Compound  Symmetry  System  Functional  Remark  Result
vacuum-separated HfO2 (010) slab containing 6 cation planes and constructed from the nonpolar orthorhombic structure (space group Pbcn)  -  indices for (a, b, c) = (4.9, 5.7, 5.2) Å, 2 H2O(ads) per 25 Å² on each side  r²SCAN+rVV10  not checked against measurements; it may have no barrier to the lower form; sensitive to the arrangement of H; only metastable  average bond length d of OH with 2 cation neighbors on the higher-vacuum-level side 2.13 angstrom; average net Bader charge of OH with 2 cation neighbors at the higher-vacuum-level surface -0.70 e; avg. bond length of H2O bound to 1 cation (higher-E_vac face) 2.26 angstrom; mean q_Bader of H2O bound to 1 cation (face with higher E_vac) 0.00 e
bare Si(111), with adatoms and rest atoms (2×2)  -  C atom (bonded to 2 O and C, and to Si of the surface) of intact adsorbed acetic acid, coverage 0.65 per nm²  PBEsol ΔSCF on r²SCAN+rVV10 geometries  not checked against measurements; the real surface's full reconstruction is left out; at best metastable, as a reacted form is lower; a bond of the surface opens  BE(C 1s) − BE(C 1s, C bonded to 2 O and C in AcOH gas) -3.20 eV
Rh(acac)(cod) adsorbed on Rh(111) precovered with 15.9 Zn per nm²  -  1.57 nm² cell, acac: acetylacetonate, cod: 1,5-cyclooctadiene  RPBE//rev-vdW-DF2  the same calculation in rev-vdW-DF2 missed its lab check on clean surfaces  energy of adsorption (negative = exothermic) 0.52 eV
InGaZnO4  P2/m  Li on Zn's site next to interstitial F, Ga and Zn ordered in rows, charge +1, spin 3/2, about C1 symmetry, nucleus: In with 6 O at 2.15 to 2.25 Å, 5.08 Å from the atom with the most spin  HSE06  the isotropic part lacks core polarization  isotropic hyperfine coupling constant a_iso for ¹¹⁵In -4.25 MHz; anisotropic ¹¹⁵In hyperfine interaction constant b (A∥ = a + 2b) 0.09 MHz
silylated SiO2 (α-cristobalite, (101) face) with 2.4 –OSi(CH₃)₃ and 2.4 residual OH per nm²  -  surface C atom (bonded to 3 H, and to Si of the adsorbate; 2.0 Å below the adsorbate-free surface's top heavy atom) beside reacted SiF2 (turned into CH3F2Si (with CH3 from the slab, on Si)), θ = 0.61 nm⁻²  r²SCAN ΔSCF on r²SCAN+rVV10 geometries  its lab check passed, but had no case like this; one of several forms of this termination; other products may be lower  BE(C 1s) relative to E_vac of the surface prior to adsorption (single-line experimental calibration) 288.99 eV
β-Si3N4(0001) with 6.0 NH2 and 6.0 NH per nm²  -  band of the Si-N stretch of NH2 bonded to Si (mixed with the motion of the slab's own bonds; the higher in wavenumber of 2 such; 2 modes per cell) at the reacting site before the step N-H* + N-Hf(NH2)3* → (N)2Hf(NH2)2* + NH3 (earlier: HfCl4 binds at N-H and loses Cl as HCl, then NH3 replaces the grafted group's Cl with NH2, releasing HCl (three times)), 1.5 nm² cell  rev-vdW-DF2  not checked against measurements; less sure, as it couples to atoms that were held  surface-normal component of the infrared intensity per cell 92 km/mol
uncharged 180° domain wall in a CuInP2S6-type monolayer of CuYP2Se6  -  started between two rows of mobile ions, two walls per 4 cells  r²SCAN+rVV10  not checked against measurements; the wall may be at a saddle, and functionals differ widely  σ_DW (negative if stripe domains are more stable) -7.32 meV/Å; wall width from the steepest gradient between rows 5.8 angstrom; maximum polar displacement within a domain as a fraction of the single-domain value 1.04
4H-CSi  -  point defect Ta_Si, 4H polytype, charge -1, spin 1, on the quasi-cubic site of Si, about C3v symmetry, nucleus: Si with 4 C at 1.84 to 1.92 Å, 2.89 Å from the atom with the most spin, mean of 3 alike  HSE06  the isotropic part lacks core polarization  eigenvalue of A(²⁹Si) closest to zero -25.7 MHz; ²⁹Si principal hyperfine coupling constant (intermediate in magnitude) -26.5 MHz; silicon-29 hyperfine interaction along the principal axis of strongest coupling -27.4 MHz
gallium nitride (GaN)  -  B_Ga–Ga_i complex, charge +1, Cs symmetry, local vibrational mode: the highest of 2, mainly a stretch of N-B  RPBE at r²SCAN's lattice  -  harmonic frequency ω 1750 1/cm
2H-WSe2 (P63/mmc) substitutionally doped with technetium to 6.7×10²⁰ cm⁻³ (4.17% of the tungsten sites)  -  bulk vdW solid, neutral dopant array, undoped-host lattice parameters from r2SCAN+rVV10, site point group mm2, SOC off  TASK on r²SCAN+rVV10 geometries  not checked against measurements; another form is close in energy, and other methods may prefer it  calculated VBM-referenced mean energy of the in-gap impurity band (IB) for majority spin 0.83 eV; calculated in-gap impurity band minimum above the VBM (majority spin) 0.67 eV; calculated height of the majority-spin in-gap dopant band top above the VB edge 0.90 eV; in-gap impurity band filling (majority spin) 100 %; projection of the spin-up (majority) in-gap impurity band onto the Tc atom 32 %; total projected weight on Tc's neighbors of the in-gap impurity states in the majority spin channel 15 %
amorphous oxide with a metal composition of In:Ga:Zn = 3:1:2  -  Zn atom (bonded to 4 O; 2.48 Å from the defect) at two interstitial H from a split H2 (charge 0; as one H on metal and a hydroxyl; the metals nearest to either H are Zn at 1.6 Å, Zn at 1.9 Å, Ga at 2.3 Å, Zn at 2.5 Å and In at 2.7 Å)  LAK on r²SCAN geometries  such values missed their lab check; a learned potential made the glass; includes a lasting rearrangement of the glass; the sign means little, as η is near 1  ⁶⁷Zn quadrupolar coupling constant C_Q -25.8 MHz
InGaZnO$_4$ (space group R3m) doped with 3.1×10²¹ cm⁻³ B on 25% of the Zn sites  -  crystal with Ga and Zn in separate layers, periodic array of neutral dopants, at the undoped r2SCAN lattice, site symmetry m, no spin-orbit coupling  HSE06 on r²SCAN geometries  not checked against measurements; the host is distorted throughout the cell; another form is close in energy, and other methods may prefer it  free-electron density normalized to the dopant density (n/N_dop) 1
alpha-SnO  P4/nmm  In on Sn's site next to N on O's site, charge 0, Cs symmetry, local vibrational mode: the highest of 2  r2SCAN  its lab check passed, but had no case like this  Δω_harm (¹⁴N → ¹⁵N at the defect N) -14.5 1/cm
clean Si0.25Ge0.75(001)-2×1  -  band of the wag of SiH2 bonded to C and Si (mixed with the rock of CH3 bonded to Si; Si-C stretch of CH3 bonded to Si; one mode per cell) at the reacting site after the step SiH3CH3(g) → SiH2CH3* + H* (at the two atoms of one dimer (bare Si and bare Si)), 2.5 nm² cell  r²SCAN+rVV10  the product may have lower forms  band composition (share of the assigned motion) 39 %
hydroxyl-covered β-Ga2O3(010) surface bearing 5.8 terminal and 5.8 bridging OH groups nm⁻²  -  reaction O-H* + Ga(iPr)3 → O-Ga(iPr)2* + C3H8 (first ligand exchange), 1.37 nm² surface cell  r²SCAN+rVV10  -  r(Ga-O), bond formed, in the product geometry 1.89 angstrom
a free-standing (111) film of 6 cation layers cut from polar orthorhombic (Pca21) HfO2  -  polar axis c, with 1 × (OH⁻ added on the positive face and H⁺ added on the negative face), doped with 2 La for Hf and 1 O vacancy per 45 Å² cell, dopants in the outermost cation layer at the polarization's positive face  LDA on r²SCAN+rVV10 geometries  not checked against measurements  energy of solution of lanthanum from hexagonal La2O3, forming monoclinic HfO2 -1.214 eV per La
a-Ga-Zn-O (cation ratio Ga:Zn = 5:1)  -  O atom (bonded to 3 Ga at 1.86 to 1.91 Å), melt-quench model no. 4, without defects  r²SCAN with semicore states  such values missed their lab check; a learned potential made the glass  ¹⁷O quadrupolar coupling constant C_Q 5.44 MHz
N2 on Ir(111) with 9.7 preadsorbed O atoms per nm²  -  surface cell area 1.03 nm²  rev-vdW-DF2  this method missed its lab check on clean surfaces; the search may have missed a lower arrangement of the layer  energy of adsorption (negative = exothermic) -0.13 eV
hydroxylated wurtzite-structure ZnO(10-10) slab with 3.0 on-top OH, 3.0 bridging OH and 3.0 H2O per nm²  -  reaction O-H* + Ti(OiPr)4 → O-Ti(OiPr)3* + iPrOH (first ligand exchange), 1.34 nm² surface cell  r²SCAN+rVV10  this method missed its lab check on barriers; the path ends above the lowest product, and the step's own rise may be far lower  overall energy barrier including desorption (largest rise from any state to a later one) 1.59 eV
amorphous In-Ga-Zn oxide (In:Ga:Zn = 2:1:1)  -  O atom (bonded to 2 In and 1 Zn; to 3 In and 1 Zn without the defect; 2.56 Å from the defect) at interstitial H (charge +1; as a hydroxyl; nearest metals Zn at 2.6 Å, In at 2.7 Å, In at 3.0 Å, In at 3.0 Å and In at 3.0 Å)  HSE06 on r²SCAN geometries  such values missed their lab check; a learned potential made the glass; includes a lasting rearrangement of the glass  ¹⁷O quadrupolar coupling constant C_Q -3.82 MHz
amorphous oxide with a metal composition of In:Ga:Zn = 2:1:3  -  13 O atoms (those within 4 Å of the defect) at an O vacancy holding one H (charge +1; as H on metal; the missing O was bonded to 1 Ga and 3 Zn; nearest metals Zn at 1.8 Å, Zn at 2.0 Å, Zn at 2.3 Å, Ga at 2.9 Å and Zn at 3.4 Å)  r2SCAN  not checked against measurements; a learned potential made the glass; without the cell's charged background, about 0.2 eV higher per unit of positive charge  average defect-induced change in the initial-state O 1s binding energy of the same atoms 0.03 eV
a-In-Zn-O (cation ratio In:Zn = 5:1)  -  O atom (bonded to 2 In and 2 Zn; 3.33 Å from the defect) at interstitial H (charge +1; as a hydroxyl; nearest metals In at 2.6 Å, In at 2.6 Å, In at 2.6 Å, In at 2.8 Å and Zn at 2.8 Å)  LAK on r²SCAN geometries  such values missed their lab check; a learned potential made the glass; includes a lasting rearrangement of the glass  ¹⁷O quadrupolar coupling constant C_Q 2.31 MHz
reaction MoH2(EtCp)2* → MoH2(cyclo[C(CH2CH2)CHCHCHCH])(EtCp)* + H* on Mo(110) precovered with 9.1 CO per nm²  -  surface cell area 1.75 nm²  r²SCAN+rVV10//rev-vdW-DF2  the same calculation in rev-vdW-DF2 missed its lab check on clean surfaces' barriers; an adsorbate's ring lies on the surface, and has nearly left its metal; an adsorbed state may be short-lived; the barrier may be far too high, as the path may not begin at the reactant's lowest pose  activation barrier relative to the adsorbed reactant 2.66 eV
regular O atom near the interface of SiO2 on Si0.75Ge0.25(001) strained to Si  -  0.5 Å into the amorphous SiO2 from interface 2, total charge +1, reaction: H in a bond of the channel → H on the interface's O  HISS  one path at one site in one model; an end point may not be fully relaxed; more than one step, with one saddle converged; not checked against measurements  barrier height for the reverse reaction 1.33 eV
reaction AlH3(N(CH3)3)* → AlH3* + N(CH3)3* on Al-terminated D023-ZrAl3(110)  -  -  harmonic transition-state theory on rev-vdW-DF2  this method missed its lab check on barriers  log10 of the forward rate constant in s⁻¹ at 200 °C 6.0; log10 of the forward rate constant in s⁻¹ at 300 °C 7.2; log10 of the forward rate constant in s⁻¹ at 400 °C 8.1; base-10 logarithm of the per-site reverse rate constant in s⁻¹ at 300 °C and unit coverages 5.1; reactive sticking coefficient at 300 °C (log10) 0.0
m-O2Zr  -  Hf_Zr–Si_Zr complex, charge -1, C1 symmetry, local vibrational mode: the highest of 2, mainly a stretch of O-Si  r2SCAN  -  mode kinetic energy fraction on O at 1.66 Å from the defect's Si 0.67; proportion of the vibrational mode's kinetic energy localised on the silicon of the defect 0.18; mode kinetic energy fraction on O at 1.69 Å from the defect's Si 0.07
shorted capacitor of (0001)-oriented wurtzite-type GaN with (001)-oriented, SrO-terminated SrNbO3 electrodes  -  monodomain film of 8 cation layers, SrNbO3 in the cubic perovskite structure strained to match it, abrupt interfaces  RPBE on r²SCAN+rVV10 geometries  the same calculation in r2SCAN+rVV10 missed its lab check; an electrode reconstructed; carriers spilled into the film in r2SCAN+rVV10, so barriers and fields reflect a pinned band edge, not the interface; includes any change in the interface's bonding  switching-induced shift of the electron injection barrier (P away from minus toward the electrode) 2.62 eV
Ru(10-10) slab, initially bare, with S surface coverage of 6.5 atoms per square nanometre  -  removal of one surface atom as Ru(g), 0.92 nm² surface cell  r²SCAN+rVV10  not checked against measurements; an upper bound; r2SCAN+rVV10's magnetism here may be an artefact  removal energy at the easiest site found, with any ligands taken from the surface 7.69 eV
O at a subsurface interstitial site of the Si-terminated hexagonal-phase MoSi2(10-11) surface  -  weakest-bound O at 5.6 atoms/nm² (4/cell), most stable site at 2.15–4.3 Å depth, others still adsorbed  RPBE on rescaled rev-vdW-DF2 geometries  the same calculation in rev-vdW-DF2 missed its lab check on pure metals  energy with respect to surface-adsorbed O 3.42 eV
niobium nitride (Nb4N3)  I4/mmm  point defect B_i, energetically preferred site, B with 6 neighboring Nb  r2SCAN  -  d_min(B-Nb) 2.18 angstrom; distance from B to the nearest ideal Nb lattice site 2.07 angstrom
amorphous In-Ga-Zn oxide (In:Ga:Zn = 10:1:1)  -  O atom (bonded to 3 In; 3.08 Å from the defect) at interstitial H (charge +1; as a hydroxyl; nearest metals In at 2.5 Å, In at 2.6 Å, In at 2.6 Å, In at 2.7 Å and In at 3.2 Å)  r2SCAN  such values missed their lab check; a learned potential made the glass  ¹⁷O quadrupolar coupling constant C_Q 4.61 MHz; η (EFG) 0.09
a-In-Ga-O (cation ratio In:Ga = 2:1)  -  O atom (bonded to 3 In; 2.89 Å from the defect) at an O vacancy (charge +2; the missing O was bonded to 2 In and 1 Ga; nearest metals Ga at 2.1 Å, In at 2.3 Å, In at 2.4 Å, In at 3.4 Å and In at 3.6 Å)  r2SCAN  such values missed their lab check; a learned potential made the glass  ¹⁷O quadrupolar coupling constant C_Q 5.73 MHz; η (EFG) 0.26